RuZn2Zr3 (space group No. 123) by HSE06 => volume 18.0 Å³ per atom
MgScSe2 (space group No. 166) by PET-OMat-S (machine-learned potential) => volume 20.8 Å³ per atom